DFT results

## PtGe2Te2I2Br2 (P-3m1)
rev-vdW-DF2 results
enthalpy of formation: -0.41 eV atom⁻¹

## Sn2NaAs2 (R-3m)
r²SCAN results
ρ: 5.25 g/cm³
cohesion energy: 2.96 eV atom⁻¹
DOS(E_F): 0.305 per eV per atom

## Na7Pr16CuGeRu7O48 (P-1)
HSE06 results
ρ: 6.48 g/cm³
energy relative to competing phases: 28 meV per atom

## L21 GaMnNi2, (2 1 1) face
r²SCAN results
surface energy σ: 1.94 J/m2

## TaSe2 (Ama2)
r²SCAN+D4 results
calculated minimum direct band gap: 0.15 eV

## ordered K0.5Na0.5CaGd2AlTiO8 (Cmm2)
r²SCAN results
B_0: 118 GPa

## Sc2SeSCl2 (P2/c)
r²SCAN+D4 results
ρ: 3.13 g/cm³
energy relative to competing phases: 9 meV per atom

## PaSi4N7 (F-43m)
r²SCAN results
enthalpy of formation: -1.22 eV atom⁻¹

## Zr3NbAs4 (Pm-3m)
r²SCAN results
B_0: 120 GPa

## Pt3Li (Cmmm)
r²SCAN results
elastic shear modulus: 93 GPa
Young modulus: 243 GPa

## W18PdS35 (P3m1)
HSE06 results
calculated bandgap energy: 1.53 eV

## lanthanum tantalate (LaTaO4) (C2/c)
DD-RSH-CAM with spin-orbit coupling results
calculated energy by which the lowest direct gap exceeds the band gap with the DD-RSH-CAM functional: 0.19 eV

## ordered Ta1.25Nb0.75C (P3m1)
r²SCAN results
mean atomic volume: 13.9 Å3/atom

## Cr4O5F2 (P1)
r²SCAN+U+rVV10 results
interlayer sliding barrier: 1.86 meV/Å²

## Sn8Ti13N7 (R-3m)
r²SCAN results
enthalpy of formation: -1.09 eV atom⁻¹

## Pd15La4Na (R3m), hydrogen at an interstitial site (H(i))
r²SCAN results
binding energy of an extra hydrogen atom to the host lattice: 0.27 eV
relaxation volume of one H interstitial: 3.3 Å^3
net cell magnetic moment change ΔM for one added H atom: 0.00 μ_B

## ScTe2 (Pa-3), (210) surface
r²SCAN+rVV10 results
ionization potential: 5.13 eV

## sodium tetratitanate (Na2Ti4O9) (C2/m)
r²SCAN results
B_0: 127 GPa

## Zn8P2SeS3Br2 (P-4)
the study of doping limits (r²SCAN, against HSE06's band edges) results
p-type doping limit above the VBM: 1.12 eV
n-type dopability limit below the conduction-band minimum (CBM): 1.10 eV
lesser of the p-type doping limit above E_V and the n-type doping limit below E_C: 1.10 eV

## MgHf4N2S4 (P2/m)
r²SCAN results
B_0: 112 GPa

## NaTa11B4Bi2 (I-4m2)
r²SCAN results
enthalpy of formation: -0.39 eV atom⁻¹

## titanium dioxide (TiO2) (Pbca)
r²SCAN results
elastic shear modulus: 106 GPa
Young modulus: 273 GPa
experimental value: TiO2 (phase not stated): shear modulus = 112 GPa, Young's modulus = 282 GPa (bulk)

## AlZrHf2 (I4/mmm)
r²SCAN results
mean atomic volume: 20.7 Å3/atom

## EuBa26Ge12O3 (I4/m)
r²SCAN results
remark: the magnetic order is undecided
net spin moment: 0.17 μB/atom

## rock-salt calcium polonide, hydrogen at an interstitial site (H(i))
the study of a defect (r²SCAN, against HSE06's band edges) results
defect formation energy for a midgap Fermi level, minimized over the allowed atomic chemical potentials: 1.98 eV

## InSb (R-3m)
r²SCAN+rVV10 results
net spin moment: 0.00 μB/atom

## Al3Ac (P6_3/mmc)
r²SCAN results
B_0: 62 GPa

## orthorhombic beryllium silicon nitride (Pna2_1), (1 1 0) face
r²SCAN results
surface energy σ: 2.44 J/m2

## Ti32Ge16O (P-6m2), without spin polarization
r²SCAN results
calculated bandgap energy: 0.00 eV

## Sc2CdO4 (Cmcm)
r²SCAN results
mean atomic volume: 11.7 Å3/atom

## CuMgAsO4 (Cmcm)
r²SCAN results
ρ: 4.89 g/cm³
energy relative to competing phases: 80 meV per atom
cohesion energy: 4.50 eV atom⁻¹

## Zr4Sc3CsN8 (P2/m)
r²SCAN+rVV10 results
elastic shear modulus: 117 GPa
Young modulus: 289 GPa